DFT results

| formula | symmetry | system | method | remark | result |
|---|---|---|---|---|---|
| ordered Hf2Zr0.5Ti0.5N2O3 | #8 | - | DFT-r2SCAN | - | mean electron effective mass 1.66 electron masses |
| SrRh6As4 | #187 | C_{i}[0] center, pure-element reservoirs, 33-atom supercell | TM | doubtful: it includes the strain energy of another functional's geometry | formation energy 3.44 eV |
| Hf4RuZn3 | #123 | (1 1 0) surface, 9.2 Å thick | DFT-HSE06 | - | density of states within about 0.2 eV of the Fermi level 0.584 states/eV per atom |
| ScMo5 | #12 | (1 0 0) surface, 9.6 Å thick | DFT-r2SCAN | - | calculated band gap 0.00 eV |
| Mn2CoB2 | #65 | Ni_{Mn} center, Ni doping level: 25% | DFT-PBEsol | - | lattice constant a 2.927 Å; lattice constant b 10.31 Å; lattice constant c 2.845 Å; mean distance from the doped site to its 6 nearest neighbours 2.120 Å; change in volume per atom -0.279 % |
| NbPd8 | #139 | - | r2SCAN+D3(BJ)-ATM | - | density of states within about 0.2 eV of the Fermi level 0.714 states/eV per atom |
| LiLuSTe | #156 | Cl_{Te} center, on 1 of 9 sublattice sites | DFT-HSE06 | doubtful | net spin moment of the cell 1 μB |
| ordered Si0.5Ge0.5 | #12 | (0 0 1) surface, 20.1 Å film with H-terminated surfaces | DFT-r2SCAN | doubtful: the cell's symmetry or starting geometry may have kept it from a lower structure | electron affinity 3.65 eV |